cubic O₆SnSrTi₂ (space group Fm3̄m) was studied in r2SCAN meta-GGA, where its total magnetic moment per atom equals 0.00 Bohr magnetons per atom.
NaTa3N5 (space group Cmcm) was studied in r2SCAN meta-GGA, where its total magnetic moment per atom equals 0.00 Bohr magnetons per atom.
Within r2SCAN meta-GGA, monoclinic MnP₅Si (space group Cm) is found to have a total magnetic moment per atom of 0.00 Bohr magnetons per atom.
Within r2SCAN meta-GGA, cubic HfMo (space group Pm3̄m) (remark: the magnetic order is undecided) is found to have a total magnetic moment per atom of 0.29 Bohr magnetons per atom.
Be3As2 (space group P42/nmc) was studied in r2SCAN meta-GGA, where its total magnetic moment per atom equals 0.00 Bohr magnetons per atom.
tetragonal LaNiSi (space group I4₁md) was studied in r2SCAN meta-GGA, where its total magnetic moment per atom equals 0.00 Bohr magnetons per atom.
Within r2SCAN meta-GGA, ZnCoMn5N7 (space group Cm) is found to have a total magnetic moment per atom of 0.00 Bohr magnetons per atom.
cubic Ca₃O₄V (space group Pm3̄m) was studied in r²SCAN+U, where its total magnetic moment per atom equals 0.00 Bohr magnetons per atom.
hexagonal KO₁₂Pb₄V₃ (space group P6₃) was studied in r²SCAN+U, where its total magnetic moment per atom equals 0.00 Bohr magnetons per atom.
monoclinic CsCuPSe₂Te (space group P2₁/c) was studied in r2SCAN meta-GGA, where its total magnetic moment per atom equals 0.00 Bohr magnetons per atom.
Y2Bi12O14(TeO3)4TeSe2 (space group Fmm2) was studied in r²SCAN+rVV10, where its total magnetic moment per atom equals 0.00 Bohr magnetons per atom.
Within r²SCAN+rVV10, Cs3WSbTe3 (space group Pnma) is found to have a total magnetic moment per atom of 0.00 Bohr magnetons per atom.